Simulation summary

HfTiC [P4/nmm] / r2SCAN meta-GGA / volume per atom 12.9 A^3/atom
ScB3N4 [Amm2], Ima2 ordering / DFT (PBEsol) / volume per atom 8.0 A^3/atom
BaSbAs [P21/m], -0.5% uniaxial strain parallel to [001] / r2SCAN meta-GGA / volume per atom 32.8 A^3/atom
Ag4CdHgSn2S4Se4 [P1], under an applied pressure of 2 GPa / HSE06 hybrid DFT / volume per atom 25.5 A^3/atom
GaAlSb2 [P-4m2], P-4m2 chemical order, 22% hetero-pairs / DFT (PBEsol) / volume per atom 28.9 A^3/atom
C6H8Al2O4 [P-1], under an applied pressure of 4.5 GPa / HSE06+D3(BJ) / volume per atom 8.2 A^3/atom
MnFe2PtCo2 [Cmmm] / DFT (PBEsol) / volume per atom 12.2 A^3/atom
SrAg2SnS3Se [P1], -0.75% uniaxial strain parallel to [010] / optPBE-vdW / volume per atom 25.6 A^3/atom